Calculated properties

Crystal  Space group  Functional  Result
ordered MgTe0.75S0.25  Pmn2_1  r2SCAN+rVV10 shifted to the HSE06 gap  onset of direct absorption at 1 per μm 3.44 eV; calculated onset above band gap 0.10 eV; onset of direct absorption at 10 per μm 4.28 eV; direct absorption at 589 nm 0.00 per μm; efficiency of an ideal solar cell 0.5 μm thick by direct absorption 1.5 %
GaAuS2  Cc  r²SCAN  hole mass (along c) 0.26 m_e; hole mass (along b) 0.50 m_e; hole mass (normal to the bc plane) 1.9 m_e
CuCaSb  P6_3/mmc  r²SCAN  absorption of a small sphere in water (400 to 700 nm) 13 μm²/μm³; absorption of a small sphere in water (700 to 1350 nm) 0.31 μm²/μm³
Bi(NO3)(SeO3)  C2/c  r2SCAN+rVV10  electrons per atom (filled shells, Bi 6s) 1.9; band centre from the valence band top (filled shells, Bi 6s) -7.99 eV; electrons per atom (filled shells, Bi 6p) 1.3; band centre from the valence band top (filled shells, Bi 6p) -4.12 eV; electrons per atom (filled shells, N 2p) 1.8; band centre from the valence band top (filled shells, N 2p) -7.90 eV
CaSO3  Ama2  r²SCAN  electron mass (along c) 1.5 m_e; electron mass (along a) 2.6 m_e; electron mass (along b) 4.2 m_e
Np2PbBr8  C2/m  r2SCAN+rVV10 shifted to the HSE06 gap  onset of direct absorption at 1 per μm 3.12 eV; calculated onset above band gap 0.04 eV; onset of direct absorption at 10 per μm 4.53 eV; direct absorption at 589 nm 0.00 per μm; efficiency of an ideal solar cell 0.5 μm thick by direct absorption 3.1 %
VO2  P-1  r2SCAN+U  elastic constant (C24) 18.7 GPa; elastic constant (C25) -17.1 GPa; elastic constant (C26) 7.4 GPa; elastic constant (C34) 18.8 GPa; elastic constant (C35) -6.8 GPa; elastic constant (C36) 1.0 GPa
PdCoTeO6  P-31c  r2SCAN+U  calculated least direct gap 1.90 eV; calculated band gap with spin-orbit coupling 1.83 eV
Pd6WV  P-6m2  r²SCAN  volume 15 Å³ per atom
YCoPdGe2  I-4m2  r²SCAN  quadrupole coupling size (Ge) 27.7 MHz; highest NQR line (Ge) 4.61 MHz
FeVSi2  Immm  r²SCAN  states at the Fermi level 0.45 per eV per atom
Nb3SeBr4Cl3  P3m1  r2SCAN+rVV10  field gradient Vzz (Cl) -5.21 ×10²¹ V/m²; field gradient's asymmetry (Cl) 0.22; quadrupole coupling size (Cl) 10.3 MHz; highest NQR line (Cl) 5.19 MHz